Simulation summary

Q: What does PBEsol on rescaled r2SCAN geometries give for a freestanding 1.32-nm-diameter nanowire oriented along the [100] direction of AlSc [Pm-3m] (periodic Al$_{12}$Sc$_{12}$ cell of 24 atoms, current parallel to the wire, at 300 K) (remark: not checked against measurements)?
A: The ballistic conductance (Fermi level shifted by -0.2 eV) is 8.41 G₀, the ballistic conductance (Fermi level shifted by -0.1 eV) is 8.75 G₀, the ballistic conductance (Fermi level shifted by +0.1 eV) is 8.31 G₀ and the ballistic conductance (Fermi level shifted by +0.2 eV) is 6.86 G₀.

Task: estimate the RPBE on rescaled r2SCAN geometries result for a free-standing 1.03 nm diameter [10-10] nanowire of Pt2Al3 [P-3m1] (38 atoms per repeat, as Al22Pt16, 300 K, current along the wire) (remark: not checked against measurements).
Answer: ballistic conductance (Fermi level shifted by -0.2 eV) 4.09 G₀, ballistic conductance (Fermi level shifted by -0.1 eV) 4.77 G₀, ballistic conductance (Fermi level shifted by +0.1 eV) 4.35 G₀ and ballistic conductance (Fermi level shifted by +0.2 eV) 4.19 G₀

Q: What does RPBE on rescaled r2SCAN geometries give for a freestanding 1.03-nm-diameter nanowire oriented along the [100] direction of zirconium nitride (ZrN) [Fm-3m] (periodic Zr$_{16}$N$_{16}$ cell of 32 atoms, current parallel to the wire, at 300 K) (remark: not checked against measurements)?
A: The ballistic conductance (Fermi level shifted by -0.2 eV) is 8.84 G₀, the ballistic conductance (Fermi level shifted by -0.1 eV) is 9.35 G₀, the ballistic conductance (Fermi level shifted by +0.1 eV) is 10.6 G₀ and the ballistic conductance (Fermi level shifted by +0.2 eV) is 11.9 G₀.

Task: estimate the RPBE on rescaled r2SCAN geometries result for a freestanding 0.49-nm-diameter nanowire oriented along the [2-1-10] direction of Al$_3$Pd$_2$ [P-3m1] (periodic Al$_3$Pd$_2$ cell of 5 atoms, current parallel to the wire, at 300 K) (remark: not checked against measurements; partly reconstructed from the ideal cut).
Answer: ballistic conductance 3.00 G₀, ballistic conductance per cross-sectional area 1.20 ×10¹⁵ S/m², ratio to the bulk's ballistic conductance per area 2.20 and ratio to the bulk's conductivity (at the same constant relaxation time) 2.35

Task: estimate the PBEsol + non-self-consistent spin-orbit coupling on rescaled r2SCAN geometries result for a freestanding 0.77-nm-diameter nanowire oriented along the [001] direction of Al$_3$Hf [I4/mmm] (D0₂₂ structure, 24 atoms per repeat, Al$_{18}$Hf$_6$, 300 K, current along the wire axis) (remark: not checked against measurements; partly reconstructed from the ideal cut; functionals differ widely on its moments; its moments gain little, and may vanish with more k-points; very sensitive to the Fermi level).
Answer: ballistic conductance (Fermi level shifted by -0.2 eV) 1.84 G₀, ballistic conductance (Fermi level shifted by -0.1 eV) 2.01 G₀, ballistic conductance (Fermi level shifted by +0.1 eV) 1.18 G₀ and ballistic conductance (Fermi level shifted by +0.2 eV) 1.26 G₀

Task: estimate the r²SCAN result for a free-standing 0.56 nm diameter [2-1-10] nanowire of Cu2Al3 [P-3m1] (7 atoms per repeat, as Al4Cu3, 300 K, current along the wire) (remark: not checked against measurements; very sensitive to the Fermi level).
Answer: ballistic conductance (Fermi level shifted by -0.2 eV) 2.00 G₀, ballistic conductance (Fermi level shifted by -0.1 eV) 2.14 G₀, ballistic conductance (Fermi level shifted by +0.1 eV) 1.15 G₀ and ballistic conductance (Fermi level shifted by +0.2 eV) 1.86 G₀

Task: estimate the r²SCAN result for a freestanding 1.15-nm-diameter nanowire oriented along the [100] direction of platinum dialuminide (PtAl$_2$) [Fm-3m] (periodic Al$_{24}$Pt$_{12}$ cell of 36 atoms, current parallel to the wire, at 300 K) (remark: not checked against measurements; partly reconstructed from the ideal cut).
Answer: ballistic conductance 5.94 G₀, ballistic conductance per cross-sectional area 0.441 ×10¹⁵ S/m², ratio to the bulk's ballistic conductance per area 0.478 and ratio to the bulk's conductivity (at the same constant relaxation time) 0.257